compound; symmetry; case; method; remark; result
gaseous Ni(CO)2(PH3)⁺; -; doublet, cation of: dicarbonyl(phosphine)nickel; ωB97X-D3(BJ); -; "Hirshfeld charge of the nickel atom 0.19 e; minimum Hirshfeld charge on a single CO ligand 0.19 e; highest Hirshfeld charge on any carbonyl ligand 0.22 e; net Hirshfeld charge of the phosphine fragment 0.41 e; Hirshfeld spin population on the Ni atom 0.91; minimum stockholder (Hirshfeld) spin population summed over C and O of one carbonyl ligand 0.02"
Bi_5 supported on Si(100)(2×1)-H, two H per dimer (one on each dimer atom); -; lowest total energy among the structures sampled, no cluster-surface reaction; DFT (PBEsol); the same calculation in r2SCAN+rVV10 missed its lab check; Eb/n relative to isolated gas-phase atoms (positive = bound) 2.33 eV
hydroxylated α-cristobalite SiO2(101) (single silanols, 4.9 OH/nm²); -; "O atom (in a molecule with no bond to the surface; bonded to H and S; donating an H bond to O) of intact adsorbed MeSO3H, adsorbate coverage of 0.61 per nm²"; PBEsol ΔSCF on r2SCAN+rVV10 geometries; not checked against measurements; core-level O 1s binding-energy shift (relative to O bonded to H and S in gaseous MeSO3H) -1.14 eV
tungsten (110) substrate carrying an adsorbed layer of atomic aluminum; -; simulation cell of 1.14 nm² in the surface plane; rev-vdW-DF2; lies above a mixture of thinner and denser layers in rev-vdW-DF2; "work function for an areal density of 3.5 adsorbates per nm² 4.64 eV; average QTAIM (Bader) charge per adsorbate at 3.5 nm⁻² 0.52 e; work function for an areal density of 5.3 adsorbates per nm² 4.58 eV; average QTAIM (Bader) charge per adsorbate at 5.3 nm⁻² 0.46 e; work function for an areal density of 7.0 adsorbates per nm² 4.58 eV; average QTAIM (Bader) charge per adsorbate at 7.0 nm⁻² 0.42 e"
Al3Hf5; P63/mcm; -; RPBE//rev-vdW-DF2; "not checked against measurements; has imaginary modes"; "harmonic formation free energy at 200 °C -0.294 eV/atom; harmonic formation free energy at 300 °C -0.293 eV/atom; harmonic formation free energy at 400 °C -0.292 eV/atom"
bare C54-TiSi2(001); -; "surface Ti atom (bonded to 8 Si, and to 2 N of the adsorbate; 1.8 Å below the adsorbate-free surface's top heavy atom) beside intact adsorbed N2, coverage 0.64 per nm²"; PBEsol ΔSCF on r2SCAN+rVV10 geometries; "its lab check passed, but had no case like this; the thin slab distorts; the surface is metastable, as it has a lower form; a bond of the surface opens"; EB(Ti 2p3/2) − EB(substrate Ti 2p3/2) 0.78 eV
reaction Mo((CH3)3CN)2Cl2* + Si* → Mo((CH3)3CN)2Cl* + SiCl* on Mo(110); -; -; optB88-vdW//rev-vdW-DF2; this method puts whole depositions too far uphill; ΔE of reaction with adsorbates at infinite separation 0.75 eV
Ge; -; Rh on a lattice site (RhGe); HSE06 hybrid DFT; "an unsure finite-size correction; unreliable, as a larger cell changes the relaxation energy greatly; this method missed its lab check on levels"; average vibrational quantum for electron capture by a centre of charge 0 18 meV
bare amorphous Al2O3; -; "surface Al atom (bonded to 3 O, and to S of the adsorbate; 0.2 Å below the adsorbate-free surface's top heavy atom) beside intact adsorbed H2S, coverage 0.90 per nm²"; r2SCAN+rVV10; "one small patch, and a learned potential made the glass; at best metastable, as a reacted form is lower"; "shortest Al–O bond length 1.69 Å; longest Al-O bond distance 1.80 Å; d(Al–S_ads) 2.48 Å"
a free-standing (001) film of 5 cation layers cut from monoclinic (P21/c) ZrO2; -; bare; r2SCAN+rVV10; not checked against measurements; "average bond length of 2-fold coordinated surface O 2.04 Å; average Bader charge of 2-fold coordinated surface O -1.27 e; average bond length of 3-fold coordinated surface O 2.07 Å; average Bader charge of 3-fold coordinated surface O -1.29 e; average bond length of 4-fold coordinated surface O 2.26 Å; average Bader charge of 4-fold coordinated surface O -1.37 e"
amorphous multicomponent oxide with In, Ga and Zn cations in a mole ratio of 4:2:3; -; "Ga atom (bonded to 4 O; 3.78 Å from the defect) (the lower in coupling of 2 such) at an O vacancy (charge 0; the missing O was bonded to 2 In and 1 Ga; nearest metals Ga at 1.4 Å, In at 1.8 Å, In at 2.3 Å, Zn at 2.7 Å and Zn at 3.4 Å)"; r2SCAN meta-GGA; "such values missed their lab check; a learned potential made the glass"; "NQCC C_Q for Ga-71 11.1 MHz; quadrupolar asymmetry 0.22"
ring-opening step cyclo[C(O)CCHCHCHCCH2CH2]* -> CCHCHCHCCH2CH2CO* on the Rh(211) surface; -; -; harmonic transition-state theory on optB88-vdW//rev-vdW-DF2; the same calculation in rev-vdW-DF2 missed its lab check on barriers; "base-10 logarithm of the forward reaction rate constant in s⁻¹ at 200 °C 2.5; base-10 logarithm of the forward reaction rate constant in s⁻¹ at 300 °C 4.3; base-10 logarithm of the forward reaction rate constant in s⁻¹ at 400 °C 5.6; log10 kr (s⁻¹) for the reverse reaction at 300 °C 0.0"
gaseous tetrakis(tert-butoxo)zirconium (Zr(OtBu)4); -; "O atom (bonded to C and Zr; one of 4 alike), isolated molecule"; PBEsol ΔSCF on r2SCAN+rVV10 geometries; its lab check passed, but lacked some of these elements; "O 1s core-electron binding energy (CEBE) relative to vacuum after calibration to a single measured line 536.22 eV; O 1s binding energy shift relative to O bonded to 2 H in gas-phase H2O -3.68 eV"
W single atom + V_S(top) in free-standing 1H-WS2 monolayer; -; -; r2SCAN+rVV10; "not checked against measurements; from below, a trap on the path costs more to leave; assumes that the spin changes freely"; "out-of-plane diffusion barrier across the sheet from the top side, from the landing site 4.12 eV; penetration barrier from below, relative to the landing site 2.67 eV"
gaseous SiH(N(CH3)2)3; -; -; ωB97X-D3(BJ); -; dipole moment μ 1.03 D
Al2Cu; I4/mcm; Ti-C pair (Ti on Al's site and interstitial C), θ phase structure, 96-site supercell, 1.94 Å apart, sharing 1 host neighbour, C beside 3 Al; RPBE on rescaled r2SCAN geometries; "not checked against measurements; the interaction reaches far, so further shells and periodic images may matter; may not be converged with the k-mesh"; Eb (positive if bound) 0.128 eV